| formula | space group | system | method | remark | result |
|---|---|---|---|---|---|
| PdRb2C2 | #164 | B_C, -0.75% biaxial strain in the (0001) plane, 1/12 doping | PBE | - | maximum spin magnetic moment on a single atom 0.256 Bohr magnetons |
| antifluorite Li2S | Fm-3m | neutral H interstitial, 48-atom cell | r2SCAN | doubtful: differences from other cells or methods may come from unequal k-meshes, smearings or other settings | maximum spin magnetic moment on a single atom 0.601 Bohr magnetons |
| ReMgSr2O6 | #225 | - | LDA | - | maximum spin magnetic moment on a single atom 0.000 Bohr magnetons |
| Si | C2/m | neutral Si vacancy (site 2 of 4), 48-atom cell | HSE06 | - | maximum spin magnetic moment on a single atom 0.235 Bohr magnetons |
| Li6VBr7Cl | I4mm | - | LDA | - | maximum spin magnetic moment on a single atom 2.551 Bohr magnetons; excess enthalpy over a mechanical mixture of Fm-3m Li6VCl8 and Fm-3m Li6VBr8 4.208 meV atom⁻¹ |
| Nb2LiNaO6 | #146 | Ru_Nb (site 2 of 2), substituted fraction x = 1/8 | PBE | doubtful | maximum spin magnetic moment on a single atom 1.818 Bohr magnetons |
| CrBr3 | R-3 | sheet, 2 layers | vdW-DF2 | - | maximum spin magnetic moment on a single atom 3.165 Bohr magnetons |
| MnAsS3 | - | ultrathin sheet | r2SCAN | not the ground state; doubtful: the result may owe much to the strain of another method's geometry | maximum spin magnetic moment on a single atom 2.963 Bohr magnetons |